| compound | space group | case | functional | result |
|---|---|---|---|---|
| BaHg3ZnTe5 | P212121 | - | r2SCAN+rVV10 | bulk modulus 31 GPa |
| CaTh4(AsO4)6 | C2 | - | r2SCAN meta-GGA | net magnetic moment 0.00 μB per atom |
| FeTi3TaO10 | C2/m | - | r2SCAN+U | largest atomic moment 3.87 μB; magnetisation 0.00 T; lead of parallel spins over the best other order -116 meV per magnetic atom |
| RbCa23BiZr3O32 | Cm | - | r2SCAN0 | computed band gap 5.06 eV |
| Cs2In2Sb2As | P21/c | - | r2SCAN+rVV10 | net magnetic moment 0.00 μB per atom |
| Ag3Sc2V3O12 | Ia-3d | - | r2SCAN meta-GGA | volume 12.8 Å³ per atom |
| Sr7Pd8AuF48 | P-1 | - | HSE06 hybrid DFT | volume 16.5 Å³ per atom |
| BaLu2Hf4S12 | C2/m | - | r2SCAN with spin-orbit coupling | share of Rashba's pattern in the conduction edge's spins in r2SCAN 0.00 %; valley splitting of the valence edge in r2SCAN 0.000 meV |
| CaNi2O4 (113) surface | Fddd | - | r2SCAN meta-GGA | surface energy 0.82 J/m² |
| Ba4TiBi4 (20-1) surface | C2/c | - | r2SCAN+rVV10 | surface energy 0.56 J/m² |
| MgHfBi2 | P-3m1 | - | r2SCAN meta-GGA | net magnetic moment 0.00 μB per atom |
| Ca2AlSbO6 (10-14) surface | R-3 | - | r2SCAN meta-GGA | surface energy 1.61 J/m² |
| ordered Ba0.25Sr0.75BeF4 | P1 | - | r2SCAN meta-GGA | formation energy -3.92 eV per atom |
| HgZn2Be2S5 | Cmc21 | phosphorus dopant on a sulfur site | the study of a defect (r2SCAN+rVV10, along one configuration coordinate) | defect's Huang-Rhys factor 7.5; room-temperature width of the acceptor's emission band 0.34 eV |
| ZnInAl2AsSe4 | P1 | - | HSE06 hybrid DFT | computed least direct gap 2.67 eV; computed band gap with spin-orbit coupling 2.56 eV |
| samarium niobate (010) surface | C2/c | - | the study of adsorption in HSE06+D4 (starting from r2SCAN's structures) | adsorption energy of OH by HSE06+D4 2.15 eV |
| GaAl2P3 | Cmc21 | hydrogen at an interstitial site | the study of a defect (r2SCAN+rVV10, against HSE06's band edges) | defect's formation energy in mid-gap, under the growth that favours it 2.06 eV |
| ordered ScSe0.2S0.8 | R-3m | - | r2SCAN+rVV10 | elongation of the equilibrium shape 1; flatness of the equilibrium shape 1.01; share of the equilibrium shape on its main form of face 95 %; mean surface energy of the equilibrium shape 0.78 J/m²; formation energy of a 5 nm particle -1.958 eV per atom; sphericity of the equilibrium shape 0.81 |
| Ti4Co2Au2Zn | I4/mmm | - | r2SCAN meta-GGA | formation energy -0.35 eV per atom |
| Nd2Os3B5 (100) surface | C2 | - | r2SCAN meta-GGA | work function 2.95 eV |
| K4ZnPdS4 | Pccm | - | r2SCAN meta-GGA | density 2.95 g/cm³; energy above competing phases 101 meV/atom; cohesive energy 3.15 eV/atom |
| CuBe2 (211) surface | Fd-3m | - | r2SCAN meta-GGA | work function 4.82 eV |
| AuCd-type NbPt | - | - | r2SCAN meta-GGA | volume 16.3 Å³ per atom |
| YPd2Si | Pnma | - | DFT (PBEsol) | formation energy -1.04 eV per atom |